Computed values

[HSE06] Mo2RhCo5 (space group Amm2, orthorhombic): density of states within about 0.2 eV of the Fermi level = 0.518 states/eV per atom, spin polarisation near the Fermi level = 3.70 %, largest spin moment on one atom = 1.891 μB
[LDA] HfSn2Se6 (space group R-3, rhombohedral), (0001) in-plane biaxial strain of -2%: computed smallest direct gap = 0.533 eV
[PET-OMat-S (machine-learned potential)] Pt2Ni3CoAl6 (space group Amm2): shear modulus (Hill average) = 50.44 GPa, Young's modulus (Hill average) = 137.6 GPa, Poisson's ratio (Hill average) = 0.364, longitudinal speed of sound in a polycrystal = 5.271 km/s, transverse speed of sound in a polycrystal = 2.441 km/s, elastic Debye temperature = 349.3 K
[HSE06] ordered Hg0.4Cd0.6Se (space group R3m, rhombohedral) (remark: doubtful: it includes the strain energy of another functional's geometry): formation energy = -0.57 eV/atom